Calculated properties

Cs5ClBr4 (I4/m) was studied in PBEsol, where its a equals 11.27 Å, its unit cell dimension c equals 7.138 Å, its density ρ equals 3.735 g/cm3, its mean distance to the closest neighbouring atom equals 3.516 Å, its shortest bond length from Cs to its first coordination sphere equals 3.475 Å and its distance from Cs to its farthest first-shell neighbor equals 3.624 Å. monoclinic ordered Hf0.5Zr0.25Ti0.25O2 (No. 6) (-1.5% biaxial strain in the (001) plane) was studied in PBEsol, where its a equals 5.620 Å, its length of lattice vector b equals 3.345 Å, its unit cell dimension c equals 7.396 Å, its density ρ equals 7.895 g/cm3, its mean distance to the closest neighbouring atom equals 2.027 Å and its shortest bond length from Hf to its first coordination sphere equals 2.046 Å. Within r²SCAN, trigonal TiSi2C3 (No. 156) is found to have an a of 3.155 Å, a unit cell dimension c of 15.66 Å, a density ρ of 3.447 g/cm3 and a mean distance to the closest neighbouring atom of 1.910 Å. Within PBE, tetragonal ordered InP0.8As0.2 (No. 119) (+0.75% biaxial strain in the (001) plane) is found to have an a of 4.281 Å, a unit cell dimension c of 29.74 Å, a density ρ of 4.710 g/cm3, a mean distance to the closest neighbouring atom of 2.600 Å, a shortest bond length from In to its first coordination sphere of 2.593 Å and a distance from In to its farthest first-shell neighbor of 2.656 Å. trigonal AlGa2P2As (No. 156) was studied in PBE, where its a equals 3.947 Å, its unit cell dimension c equals 19.34 Å, its density ρ equals 3.859 g/cm3, its mean distance to the closest neighbouring atom equals 2.399 Å, its shortest bond length from Al to its first coordination sphere equals 2.389 Å and its distance from Al to its farthest first-shell neighbor equals 2.475 Å. Sn5Ge7 (C2) (-1.5% biaxial strain in the (010) plane) was studied in r²SCAN, where its a equals 8.763 Å, its length of lattice vector b equals 9.051 Å, its unit cell dimension c equals 7.428 Å, its density ρ equals 6.212 g/cm3, its mean distance to the closest neighbouring atom equals 2.578 Å and its shortest bond length from Sn to its first coordination sphere equals 2.661 Å. trigonal Zn3HgCd2Te6 (No. 156) (P3m1 order with 20% unlike pairs) was studied in PBEsol, where its a equals 4.432 Å, its unit cell dimension c equals 21.96 Å, its density ρ equals 6.165 g/cm3 and its mean distance to the closest neighbouring atom equals 2.699 Å. Within PBE+D3(BJ), trigonal ordered InSe0.75S0.25 (No. 156) (-2.4% biaxial strain in the (0001) plane) is found to have an a of 3.903 Å, a unit cell dimension c of 16.78 Å, a density ρ of 5.463 g/cm3, a mean distance to the closest neighbouring atom of 2.609 Å, a shortest bond length from Se to its first coordination sphere of 2.630 Å and a distance from Se to its farthest first-shell neighbor of 2.633 Å. cubic ordered Cd0.75Hg0.25Te (No. 215) (at 2 GPa) was studied in PBEsol, where its a equals 6.408 Å, its density ρ equals 6.615 g/cm3 and its mean distance to the closest neighbouring atom equals 2.773 Å. Mn3Ag2Ge3 (Pn-3m) was studied in PBE, where its a equals 6.353 Å. Within PBE, monoclinic MoVTa2P4 (No. 6) (+2% uniaxial strain along [010]) is found to have an a of 5.794 Å, a length of lattice vector b of 3.378 Å, a unit cell dimension c of 6.294 Å, a density ρ of 8.528 g/cm3, a mean distance to the closest neighbouring atom of 2.449 Å and a shortest bond length from P to its first coordination sphere of 2.410 Å. SrCaZrTiO6 (F-43m) was studied in PBE, where its a equals 8.053 Å, its density ρ equals 4.615 g/cm3 and its mean distance to the closest neighbouring atom equals 2.145 Å. trigonal Al4GaInP6 (No. 156) was studied in PBEsol, where its a equals 3.910 Å, its unit cell dimension c equals 19.17 Å, its density ρ equals 3.129 g/cm3 and its mean distance to the closest neighbouring atom equals 2.373 Å. RuCoPdSi6 (I4mm) was studied in PBE, where its a equals 3.836 Å, its unit cell dimension c equals 17.97 Å, its density ρ equals 5.462 g/cm3 and its mean distance to the closest neighbouring atom equals 2.383 Å. trigonal ordered Ge0.625Si0.375 (No. 156) was studied in PBE, where its a equals 3.986 Å, its unit cell dimension c equals 13.09 Å, its density ρ equals 4.125 g/cm3, its mean distance to the closest neighbouring atom equals 2.431 Å, its shortest bond length from Si to its first coordination sphere equals 2.393 Å and its distance from Si to its farthest first-shell neighbor equals 2.439 Å. tetragonal ordered Sr0.5Ca0.5TiO3 (No. 123) (at 8 GPa) was studied in PBEsol, where its a equals 3.820 Å, its unit cell dimension c equals 7.637 Å, its density ρ equals 4.759 g/cm3, its mean distance to the closest neighbouring atom equals 2.061 Å and its mean bond length between the Ti site and its 6 nearest neighbours equals 1.910 Å.